Calculated properties

Experimentally, MnO2 (P42/mnm) has a = 4.395, c = 2.86 Å (β, rutile type) and a density of 5.203 g/cm³ (pyrolusite, X-ray). According to DFT (PBEsol), pyrolusite (MnO2) has a length of lattice vector a of 4.376 Å, a unit cell dimension c of 2.831 Å, a crystal density of 5.325 g cm⁻³, an avg. NN distance r_NN of 1.867 Å, a minimum first-shell distance around Mn of 1.867 Å and a distance from manganese to the furthest atom in its first coordination sphere of 1.877 Å.
According to DFT (PBEsol), Al3As2Sb in P3m1 has a formation energy per atom of -0.29 eV per atom.
At the MS2 level, NbZrO4 in Pmn2_1 (remark: doubtful: it includes the strain energy of another functional's geometry) shows a formation energy per atom of -3.00 eV per atom.
At the PW91 level, a sheet of In2TeSe (+2% biaxial strain in its plane) (remark: doubtful) shows a conduction band minimum below the vacuum level of 4.52 eV.
At the DFT (r2SCAN) level, CsCl-type LiAu in Pm-3m (remark: doubtful) shows a length of lattice vector a of 3.079 Å, an avg. NN distance r_NN of 2.667 Å, a minimum first-shell distance around Li of 2.667 Å and a distance from lithium to the furthest atom in its first coordination sphere of 2.667 Å.
At the PBE+D3 level, a sheet of BiSbTe3 shows a conduction band minimum below the vacuum level of 3.69 eV.
According to DFT (LDA), Fe6CoNi in P4/mmm has a N(E) within ~0.2 eV of E_F of 0.883 states/eV per atom, a degree of spin polarisation around E_F of -38.81 % and a maximum spin magnetic moment on a single atom of 2.541 Bohr magnetons.
Experiment gives unstrained KAlSiO4 (kalsilite, P63) a refractive index of 1.54 (at 589 nm, single listed value) and a size of the birefringence of 0.005 (at 589 nm). At the DFT (PBEsol) level, kalsilite (KAlSiO4) in P6_3 (under biaxial strain of +2% in the (0001) plane, other dimensions fixed) shows a minimum optical phonon frequency ω_min at the Γ point (imaginary modes negative) of 51.40 cm-1, an orientationally averaged electronic relative permittivity ε_r,∞ of 2.443, a static refractive index n(0) averaged over directions of 1.563 and a refractive index difference n_e − n_o of -0.008.